First-principles data

Crystal  Space group  Method  E_f [eV atom⁻¹]
Ca₄Fe₄O₁₁  P1  DFT-r2SCAN  -2.3
CaCo₂O₄  Pmmn  r2SCAN+U  -1.9
cubic Pb₂MgTeO₆  -  DFT-PBE  -1.4
strontium fluorosilicate  R3̄m  r2SCAN0  -3.9
MgTlBi  P4/nmm  r2SCAN+rVV10  -0.2
CaZnSi₂O₆ clinopyroxene  -  DFT-PBE  -2.6
Zr₂RuAl₃  P6₃/mmc  DFT-r2SCAN  -0.7
RbCuCrS₄  I4̄  DFT-r2SCAN  -0.7